| Crystal | Symmetry | Theory | Remark | Result |
|---|---|---|---|---|
| YPd2Pt | P4/mmm, No. 123 | DFT-r2SCAN | metallic, and in good metals electrons carry most of the heat | ratio of bulk to shear moduli (K/G) 2.42; longitudinal sound velocity 4.43 km s⁻¹; transverse acoustic velocity 2.29 km s⁻¹; Debye velocity 2.56 km s⁻¹; TD 295 K; minimum phonon thermal conductivity 0.75 W/(m·K) |
| CuV2O6 | C2/c, No. 15 | r²SCAN+U | - | E_above_hull 7 meV atom⁻¹; density ρ 3.67 g/cc |
| CaZrNi10 | Pmmm, No. 47 | DFT-r2SCAN | - | bulk resistivity times mean free path along the axis where the product is largest 15.3 ×10⁻¹⁶ Ω m²; transport spin polarisation 9 % |
| Sc4Pt5In | P4/mmm, No. 123 | DFT-r2SCAN | - | plasma frequency ωp 5.93 eV; √⟨v_F²⟩ 7.42 ×10⁵ m/s; figure of merit ρ0λ 10.6 ×10⁻¹⁶ Ω m²; smallest intraband plasma frequency 4.81 eV; max. plasma freq. 6.42 eV; product of resistivity and electron mean free path along the most favourable axis 9.22 ×10⁻¹⁶ Ω m² |